MS1 gives Hf3TiCr2Si4 (space group Amm2) (+2% uniaxial strain along [100]) a DOS near EF (about ±0.2 eV) of 0.469 states/eV per atom. TM gives Ca3Au2AgTl3 (space group P-62m) (+1.5% biaxial strain in the (0001) plane) (remark: doubtful) a DOS near EF (about ±0.2 eV) of 0.542 states/eV per atom. DFT-HSE06 gives V2IrRh (space group Cmmm) a DOS near EF (about ±0.2 eV) of 0.226 states/eV per atom. DFT-PBEsol gives Co2Ni2Cu3 (space group Imm2) (at 8 GPa) a DOS near EF (about ±0.2 eV) of 1.031 states/eV per atom, a DOS spin polarization near EF of -66.37 % and a largest single-site spin moment (m_max) of 1.621 Bohr magnetons. DFT-r2SCAN gives TiAu6Pb (space group C2/m) a DOS near EF (about ±0.2 eV) of 0.428 states/eV per atom. MS-PBEl predicts that Ba2Mo2NO5 (space group P4/mmm) has a DOS near EF (about ±0.2 eV) of 0.258 states/eV per atom. DFT-r2SCAN gives Mn4Co3Pt (space group P4/mmm) (on the lattice of Mn4Co3Ni) a DOS near EF (about ±0.2 eV) of 0.613 states/eV per atom, a DOS spin polarization near EF of 89.47 %, a largest single-site spin moment (m_max) of 3.509 Bohr magnetons and a μ_orb of the most magnetic element of 0.011 Bohr magnetons. DFT-PBEsol gives TiIrCo4 (space group F-43m) a DOS near EF (about ±0.2 eV) of 1.240 states/eV per atom, a DOS spin polarization near EF of -59.68 % and a largest single-site spin moment (m_max) of 1.461 Bohr magnetons.